First-principles data

- surface reaction WBr5(ads) + SiCl3(ads) → WBr4(ads) + SiBrCl3(ads) on Si-terminated tetragonal WSi2(112): rev-vdW-DF2 (remark: this method missed its lab check; further bonds break past the saddle) energy barrier measured from the isolated adsorbed reactants 1.20 eV
- N vacancy near the interface of Si3N4 on the polar faces of Al0.25Ga0.75N, Al0.25Ga0.75N side of interface 2, the N-face (000-1) of Al0.25Ga0.75N facing Si3N4, 3.3 Å in, 1 Al and 3 Ga neighbours: hybrid DFT (HSE06) (remark: one site in one model; a metastable level; not converged with the cell's size; this method missed its lab check; includes rebonding) vertical charge transition level above the Al0.25Ga0.75N VBM (charge +3 → +2) 2.11 eV, Franck-Condon relaxation energy in charge state +2 after the vertical transition from +3 1.03 eV, ΔQ = (Σ m_i ΔR_i²)^½ between charge states +3 and +2 9.1 amu^½ Å
- clean Ge(001)-2×1 whose outermost atomic layer is Si, reaction Si2H6(g) → SiH3* + SiH3* (dissociative adsorption; the two halves go to the two atoms of one dimer) at whichever two nearby dimer atoms give the lowest path (bare Si and bare Si), 2.56 nm² surface cell: transition-state theory on rev-vdW-DF2//r2SCAN+rVV10 (remark: r2SCAN+rVV10 missed its lab check on barriers; a lower path may exist) log10 of the rate in s⁻¹ per unoccupied site for gas-phase reactant at 1 Torr crossing the barrier at 300 °C 0.1, log10 of the rate in s⁻¹ per unoccupied site for gas-phase reactant at 1 Torr crossing the barrier at 400 °C 0.3, log10 of the rate in s⁻¹ per unoccupied site for gas-phase reactant at 1 Torr crossing the barrier at 500 °C 0.5, log10 of the rate constant in s⁻¹ from the adsorbed state at 300 °C 6.5, log10 of the rate constant in s⁻¹ from the adsorbed state at 400 °C 7.3, log10 of the rate constant in s⁻¹ from the adsorbed state at 500 °C 8.0
- the aqueous equilibrium [NbO(O2)(OH)(H2O)3] ⇌ [NbO(O2)(OH)2(H2O)2]⁻ + H⁺, ligand, in any protonation state: peroxide: DLPNO-CCSD(T)/CBS//B3LYP-D4 plus ωB97M-V/SMD solvation with no outer waters and a literature proton hydration energy (remark: the same calculation in ωB97M-V/SMD missed its lab check; the method's mean absolute error on like measurements is 4.4 log units) −log K_a at 25 °C 6.0
- gas-phase dissociation CuCp(NH3) → CuCp + NH3: r2SCAN-D4//ωB97X-D3(BJ) (remark: not checked against measurements) D_0 1.67 eV
- F adsorbed on Al-terminated RuAl(100) (CsCl structure, one adatom per cell), surface cell area 142 Å²: DFT (r2SCAN) (remark: not checked against measurements; a wider cell would probably scatter more) share of surface-reflected electrons that conserve k∥ 0.99, electron interband reflection coefficient 0.03
- AlMe3 adsorbed on β-Si3N4(10-10) with 4.5 NH2 and 4.5 NH per nm², intact molecule, surface coverage 0.76 nm^-2: r2SCAN+rVV10 shortest bond from adsorbate Al to surface N 2.03 angstrom, largest adsorption-induced change in Al-C bond length 0.056 angstrom
- gas-phase dissociative electron attachment e⁻ + WOCl4(PMe3) → WOCl4⁻ + PMe3: ωB97M-V//ωB97X-D3(BJ) (remark: not checked against measurements; far from the other functionals) thermodynamic threshold energy at 0 K -2.79 eV